DFT results

When AgCuHgGeSe4 (space group I-4) (-0.5% biaxial strain in the (100) plane) is calculated with r2SCAN, the min. optical phonon freq. at Γ (imag. as negative) is 23.31 cm⁻¹.

When Nb2W3Mo4 (space group P-3m1) (-0.5% biaxial strain in the (0001) plane) is calculated with PBEsol, the min. optical phonon freq. at Γ (imag. as negative) is 117.6 cm⁻¹.

We ran vdW-DF on rock-salt YN (space group Fm-3m) (+1.5% biaxial strain in the (001) plane) and found that its min. optical phonon freq. at Γ (imag. as negative) is 144.6 cm⁻¹.

We ran PBEsol on rock-salt BaO (space group Fm-3m) (under biaxial strain of +1% in the (001) plane) (remark: doubtful: two programs disagree under PBEsol) and found that its min. optical phonon freq. at Γ (imag. as negative) is 61.83 cm⁻¹.

When ordered Ta0.5Nb0.5Pt (space group C2/m) (under biaxial strain of +2.4% in the (001) plane) is calculated with r2SCAN, the min. optical phonon freq. at Γ (imag. as negative) is 51.30 cm⁻¹.

We ran r2SCAN on CdBeZn2S4 (space group P3m1) (+6.75% shear strain between [1-100] and [0001]) and found that its min. optical phonon freq. at Γ (imag. as negative) is 42.27 cm⁻¹, its average electronic part of the relative permittivity is 5.351 and its zero-frequency electronic refractive index (directional average) is 2.313.

We ran PBEsol on ZrTi2AgN (space group P4/mmm) (under uniaxial strain of +2% in the [110] direction) and found that its min. optical phonon freq. at Γ (imag. as negative) is 118.0 cm⁻¹.

We ran BEEF-vdW on AgGaSe2 (space group P-4m2) and found that its min. optical phonon freq. at Γ (imag. as negative) is 39.07 cm⁻¹.